First-principles data

r2SCAN predicts that Sc at the Σ17 (530)[001] symmetric tilt grain boundary in bcc Mo (substituting on the most open Mo site, one solute atom per 0.87 nm²) (remark: this method missed its lab check) has a segregation energy from a substitutional site in bulk Mo (negative if bound) of -0.48 eV.
PBEsol gives Ni at the coincidence interface of Mo(110) with TiN(001) (one solute atom per 0.84 nm², matched at 12:10 surface cells, rotated by 26.2°, TiN strained by -1.9% and -4.1%) (remark: not checked against measurements; an idealized interface, with no sites tried inside the TiN) a segregation energy from a substitutional site in bulk Mo (negative if bound) (most stable site) of -1.81 eV.